Computed values

Compound; Space group; Functional; Result
CsNaHfSe3 (cesium sodium hafnium selenide); Cmcm; r²SCAN+rVV10; "m_h* (∥ c) 0.54 m_e; hole effective mass along the b axis 1.3 m_e; a-axis hole effective mass 11 m_e"
Ti6ON; P-31c; DFT-r2SCAN; "unscreened Drude ħω_p 2.17 eV; minimum principal-axis bare plasma energy ħω_p,min 1.57 eV; position of the lowest plasmon resonance 10.26 eV; solar absorptivity of the opaque material 45 %; light transmittance τ_v of a 10 nm layer 22 %; spectral width of the indefinite-permittivity range 0.00 eV"
CsSrAsS4; P21/m; r²SCAN with spin–orbit coupling; "spin splitting ΔE_VB 0.00 meV; α (VB spin splitting) 0.00 eV Å; CB spin splitting 0.00 meV; conduction band spin splitting parameter α_c 0.00 eV Å"
KPbPuCl6 (potassium lead plutonium chloride); P4_2nm; r²SCAN+U; "EFG tensor eigenvalue V_zz for K 0.56 ×10²¹ V/m²; EFG asymmetry (K) 0.24; K quadrupolar coupling constant C_Q (absolute value) 0.819 MHz; highest K NQR frequency 0.413 MHz; EFG tensor eigenvalue V_zz for Pb -4.49 ×10²¹ V/m²; EFG asymmetry (Pb) 0.54"